First-principles data

r²SCAN-D4//ωB97X-D3(BJ) gives the gas-phase ion-pair formation e⁻ + Rh(allyl)(CO) → Rh(allyl)⁻ + CO⁺ + e⁻ (remark: not checked against measurements) a thermodynamic threshold energy at 0 K of 15.81 eV. ωB97M-V//ωB97X-D3(BJ) predicts that the gas-phase ion-pair formation e⁻ + AuMe3(PMe3) → AuMe2(PMe3)⁺ + CH3⁻ + e⁻ (remark: not checked against measurements) has a thermodynamic threshold energy at 0 K of 8.25 eV. PBE0-D3(BJ)//ωB97X-D3(BJ) predicts that the gas-phase dissociative ionization e⁻ + pyrrolidine → C4H8N⁺ (SMILES [CH]1CCCN1) + H + 2 e⁻ has a thermodynamic threshold energy at 0 K of 8.96 eV. ωB97M-V//ωB97X-D3(BJ) gives the gas-phase dissociative electron attachment e⁻ + GeHF2Cl → GeHFCl + F⁻ (remark: not checked against measurements) a thermodynamic threshold energy at 0 K of 2.00 eV. r²SCAN-D4//ωB97X-D3(BJ) predicts that the gas-phase dissociative ionization e⁻ + Mo(allyl) → Mo + allyl⁺ + 2 e⁻ (remark: not checked against measurements) has a thermodynamic threshold energy at 0 K of 9.88 eV. ωB97M-V//ωB97X-D3(BJ) predicts that the gas-phase dissociative ionization e⁻ + TiCpCl2 → TiCpCl + Cl⁺ + 2 e⁻ (remark: not checked against measurements) has a thermodynamic threshold energy at 0 K of 17.35 eV. r²SCAN-D4//ωB97X-D3(BJ) predicts that dissociative ionization of gas-phase IrOCl3 by electron impact to give IrOCl2⁺ + Cl + 2e⁻ (remark: not checked against measurements) has a thermodynamic threshold energy at 0 K of 11.71 eV. B2GP-PLYP-D3(BJ)//ωB97X-D3(BJ) predicts that the gas-phase dissociative electron attachment e⁻ + TeH(SMe) → TeH + SMe⁻ (remark: not checked against measurements) has a thermodynamic threshold energy at 0 K of 0.30 eV. r²SCAN-D4//ωB97X-D3(BJ) predicts that dissociative electron capture by gaseous GeH2 to give GeH + H⁻ (remark: not checked against measurements) has a thermodynamic threshold energy at 0 K of 2.17 eV. ωB97M-V//ωB97X-D3(BJ) gives Br⁺ fragment ion production via e⁻ + RuCl2Br2 → RuCl2Br + Br⁺ + 2e⁻ in the gas phase (remark: not checked against measurements) a thermodynamic threshold energy at 0 K of 13.51 eV. B2GP-PLYP-D3(BJ)//ωB97X-D3(BJ) gives the gas-phase dissociative electron attachment e⁻ + Zr(vinyl)Cl3 → ZrCl3 + C2H3⁻ (remark: not checked against measurements) a thermodynamic threshold energy at 0 K of 2.86 eV. B2GP-PLYP-D3(BJ)//ωB97X-D3(BJ) predicts that the gas-phase dissociative ionization e⁻ + WO(NMe2) → W(NMe2)⁺ + O + 2 e⁻ (remark: not checked against measurements) has a thermodynamic threshold energy at 0 K of 13.87 eV. PBE0-D3(BJ)//ωB97X-D3(BJ) gives dissociative electron attachment to gas-phase AlBrI2 yielding AlBrI⁻ + I (remark: not checked against measurements) a thermodynamic threshold energy at 0 K of 0.84 eV. ωB97M-V//ωB97X-D3(BJ) predicts that dissociative electron capture by gaseous SiS2 to give SiS + S⁻ (remark: not checked against measurements) has a thermodynamic threshold energy at 0 K of 1.27 eV. ωB97M-V//ωB97X-D3(BJ) predicts that the gas-phase ion-pair formation e⁻ + W(OMe)4 → W(OMe)3⁺ + OCH3⁻ + e⁻ (remark: not checked against measurements) has a thermodynamic threshold energy at 0 K of 8.00 eV. B2GP-PLYP-D3(BJ)//ωB97X-D3(BJ) gives the gas-phase dissociative ionization e⁻ + Zr(NH2)2(NMe2) → Zr(NH2)2 + NMe2⁺ + 2 e⁻ (remark: not checked against measurements; a ground state's spin is unsure; the ion is taken intact, though it has a lower isomer) a thermodynamic threshold energy at 0 K of 12.96 eV.